Calculated properties

Formula & Space group & System & Method & Remark & Result \\
\hline
MgCdInBi & Pmmm & -0.8% [001] uniaxial strain & vdW-DF-C09 & - & cell volume per atom 25.1 Å3/atom \\
Co₂RuAl₃ & P4/mmm & - & PBEsol+DMFT & - & max. long-lived d moment (PM state) 0.116 μ_B; largest instantaneous d-shell magnetic moment 1.358 μ_B; quasiparticle mass enhancement 1.297 \\
W3Fe5 & P4/mmm & - & GGA-PBEsol & - & formation energy from the elements 0.08 eV/atom \\
Mg3Zn2O5 & C2/m & - & r²SCAN & without LO-TO splitting & highest Γ-point phonon frequency 573 1/cm \\